Calculated properties

LDA run on GaTlPAs(11-20) slab (P3m1), 10.2 Å film finished: CBM depth below vacuum = 4.41 eV
PBE run on Al5Ga3Te4Se4, sheet (remark: doubtful) finished: CBM depth below vacuum = 3.82 eV